First-principles data

Formula	Space group	Theory	Atomic volume [Å^3/atom]
CsScHf3N5	R3m	r²SCAN+rVV10	13.6